DFT results

- a-HfO2 (6.7 OH/nm²), N atom (bonded to 2 C and Hf, and to Hf of the surface) of intact adsorbed HfCp(NMe2)3, coverage 0.84 per nm²: PBEsol ΔSCF on r2SCAN+rVV10 geometries (remark: not checked against measurements; one small patch, and a learned potential made the glass; at best metastable, as a reacted form is lower; a bond of the surface opens) nitrogen 1s core-electron binding-energy shift relative to N bonded to 2 C and Hf in gaseous HfCp(NMe2)3, averaged over 3 such atoms -0.21 eV
- α-cristobalite SiO2 (101) with silanol number αOH = 4.9 nm⁻² (single silanols), N atom (in C7H12NOZr; bonded to 2 C and Zr) of the adsorbed product of the step O-Zr(C5H5)(NMe2)2* + H2O → O-Zr(C5H5)(NMe2)(OH)* + HNMe2 (earlier: ZrCp(NMe2)3 binds at O-H and loses NMe2 as HNMe2), coverage 0.61 per nm²: r2SCAN ΔSCF on r2SCAN+rVV10 geometries (remark: not checked against measurements; the product may have lower forms) ΔBE N 1s vs. isolated ZrCp(NMe2)3 molecule (N bonded to 2 C and Zr, 3-atom average) 0.65 eV, initial-state part of the N 1s shift (relative to N bonded to 2 C and Zr in gaseous ZrCp(NMe2)3, a mean over 3 such atoms) 1.14 eV, final-state (screening) part of the N 1s shift (relative to N bonded to 2 C and Zr in gaseous ZrCp(NMe2)3, a mean over 3 such atoms) -0.49 eV